Computed values

Within SevenNet-0 (machine-learned potential), In$_{2}$O$_{3}$ (indium oxide) [No. 115] is found to have an energy difference ΔE with respect to the Ia$\bar{3}$ phase of 307.7 meV atom⁻¹.